Simulation summary

[r²SCAN] Mn3Co4Ge (R-3m): modulus of rigidity (G) = 116 GPa, E = 294 GPa
[r²SCAN] VH2 (I4/mmm): modulus of rigidity (G) = 65 GPa, E = 166 GPa
[r²SCAN] anhydrite III (calcium sulphate) (P6222, hexagonal): modulus of rigidity (G) = 37 GPa, E = 94 GPa [experiment: CaSO4 (anhydrite, Cmcm): shear modulus = 29.1 GPa, Young's modulus = 87 GPa]
[r2SCAN+rVV10] orthorhombic In2Rb3Sb3 (Cmcm, orthorhombic): modulus of rigidity (G) = 13 GPa, E = 32 GPa
[r2SCAN+rVV10] orthorhombic BaB2Se4 (Cccm, orthorhombic): modulus of rigidity (G) = 19 GPa, E = 50 GPa
[r2SCAN+rVV10] CuMg2InSe4 (Cm): modulus of rigidity (G) = 18 GPa, E = 49 GPa
[r²SCAN] tetragonal TiHf2N3 (I4/mmm, tetragonal): modulus of rigidity (G) = 167.7 GPa, E = 418 GPa
[r²SCAN] hexagonal GaTi5Sb3 (P63/mcm, hexagonal): modulus of rigidity (G) = 76 GPa, E = 189 GPa
[r²SCAN] monoclinic Mg3SrSi4O12 (C2, monoclinic): modulus of rigidity (G) = 68 GPa, E = 170 GPa
[r²SCAN] baddeleyite-type scandium oxide fluoride: modulus of rigidity (G) = 69 GPa, E = 181 GPa
[r2SCAN+rVV10] SiP2O7 (P21/c): modulus of rigidity (G) = 124 GPa, E = 306 GPa
[r2SCAN+rVV10] Mg2BiN (Imma): modulus of rigidity (G) = 40 GPa, E = 102 GPa
[r2SCAN+rVV10] AgMg2GaSe4 (I-42m): modulus of rigidity (G) = 17 GPa, E = 46 GPa
[r²SCAN] trigonal Mn3Hf (P3m1, trigonal): modulus of rigidity (G) = 83 GPa, E = 187 GPa
[PBEsol] orthorhombic AlCoNb (Cmcm, orthorhombic): modulus of rigidity (G) = 95 GPa, E = 247 GPa
[r²SCAN] hexagonal Al3TiC3 (P63/mmc, hexagonal): modulus of rigidity (G) = 146 GPa, E = 350 GPa
[r²SCAN] tetragonal Ni4Cr (I4/m, tetragonal): modulus of rigidity (G) = 101 GPa, E = 260 GPa
[r²SCAN] tetragonal Nb5Ba2O9 (P4/mmm, tetragonal): modulus of rigidity (G) = 116 GPa, E = 290 GPa
[r²SCAN] monoclinic Ga11Co4Mn9 (C2/m, monoclinic): modulus of rigidity (G) = 48 GPa, E = 126 GPa
[r²SCAN] rhombohedral Cs2B12I12 (R-3, rhombohedral): modulus of rigidity (G) = 3 GPa, E = 8 GPa
[r²SCAN] G-phase Al16Co7Hf6: modulus of rigidity (G) = 101 GPa, E = 245 GPa
[r²SCAN] monoclinic Al2GaN3 (Cm, monoclinic): modulus of rigidity (G) = 126 GPa, E = 313 GPa
[r²SCAN] orthorhombic Al3FeTc2 (Pmmm, orthorhombic): modulus of rigidity (G) = 66 GPa, E = 175 GPa
[r2SCAN+rVV10] rhombohedral SrKBr3 (R-3, rhombohedral): modulus of rigidity (G) = 5 GPa, E = 13 GPa